1. 2H-aluminum nitride, Li dopant on an Al site complexed with a B dopant on an Al site (Li_Al–B_Al), charge 0, spin 1, about C1 symmetry, nucleus: Al with 4 N at 1.87 to 1.91 Å, 4.73 Å from the atom with the most spin: DD-PBE0 on HSE06 geometries ²⁷Al C_Q 5.13 MHz, Voronoi spin population of the atom -0.003 electrons
2. alpha-aluminium oxide (R-3c), Tc dopant on an Al site (Tc_Al), charge 0, spin 1, about C1 symmetry, nucleus: Al with 6 O at 1.85 to 1.99 Å, 3.53 Å from the atom with the most spin: r2SCAN on HSE06 geometries ²⁷Al C_Q -3.68 MHz, Voronoi spin population of the atom 0.004 electrons